Calculated properties

We ran HSE06 on a vacancy–nitrogen defect pair (V(O)–N(O)) in hexagonal lanthanum sesquioxide (space group P-3m1) (charge 0, spin 1/2, on the O site with 6 La at a mean 2.73 Å and the O site with 4 La at a mean 2.39 Å, about Cs symmetry, nucleus: La with 6 O at 2.30 to 2.74 Å, 5.66 Å from the atom with the most spin) (remark: the isotropic part lacks core polarization) and found that its ¹³⁹La Fermi contact hyperfine coupling is 106 MHz and its lanthanum-139 axial hyperfine parameter b (with A∥ = a + 2b) is 18.6 MHz.